Simulation summary

wurtzite gallium nitride, (F(N) + Mn(Ga)) complex, charge +1, spin 5/2, about Cs symmetry, nucleus: Ga with 4 N at 1.92 to 1.96 Å, 3.08 Å from the atom with the most spin, mean of 2 alike by PBEsol on HSE06 geometries (remark: the isotropic part lacks core polarization) => isotropic hyperfine parameter a(⁶⁹Ga) 8.14 MHz, dipolar hyperfine coupling T(⁶⁹Ga) (A∥ = A_iso + 2T) 0.74 MHz
β-Ga2O3 in C2/m, Li on Ga's site next to Sn on Ga's site, charge +1, spin 1, on the Ga site with 4 O at a mean 1.84 Å and the Ga site with 6 O at a mean 2.00 Å, about Cs symmetry, nucleus: Ga with 4 O at 1.81 to 1.89 Å, 1.89 Å from the atom with the most spin, mean of 2 alike by HSE (remark: the isotropic part lacks core polarization) => isotropic hyperfine parameter a(⁶⁹Ga) -40.4 MHz, dipolar hyperfine coupling T(⁶⁹Ga) (A∥ = A_iso + 2T) 0.62 MHz